First-principles data

As3Ga5Te3 (#8) by r2SCAN => energy of formation -0.40 eV/atom
CNZr2 (#166) by r2SCAN+rVV10 => energy of formation -1.58 eV/atom
Ba2SnS4 (P21/c) by r2SCAN+rVV10 => energy of formation -1.71 eV/atom
As4Be2GeSi (#82) by r2SCAN+rVV10 => energy of formation -0.27 eV/atom
Ta8Ru (R-3) by r2SCAN+rVV10 => energy of formation -0.14 eV/atom
Ge2P3SbZn2 (#5) by r2SCAN+rVV10 => energy of formation -0.17 eV/atom
O4PrScSr (#19) by HSE06 => energy of formation -3.35 eV/atom
Cs2O12Te3Ti (#166) by r2SCAN => energy of formation -1.72 eV/atom
Cd3S2Se (#43) by r2SCAN => energy of formation -0.79 eV/atom
GaGeHo (#194) by r2SCAN => energy of formation -0.66 eV/atom
Ge3NiZr5 (#193) by r2SCAN => energy of formation -0.76 eV/atom
CsSe3Sn (#2) by r2SCAN+rVV10 => energy of formation -0.78 eV/atom
Sn4Ti5 (#193) by PBEsol => energy of formation -0.42 eV/atom
Zr36Be (P-3m1), no spin by r2SCAN => energy of formation 0.05 eV/atom
Sc3InS6 (R3) by r2SCANh => energy of formation -1.84 eV/atom
BiO2Rb (#15) by r2SCAN+rVV10 => energy of formation -1.51 eV/atom